Ba$_{2}$NiLi$_{3}$Si$_{2}$ (space group P3m1) was studied in optB86b-vdW (remark: doubtful: it includes the strain energy of another functional's geometry), where its enthalpy of formation equals -0.3 eV atom⁻¹.
Within GGA-PBEsol, W$_{3}$Ru$_{2}$ (space group R-3m) is found to have an enthalpy of formation of 0.3 eV atom⁻¹.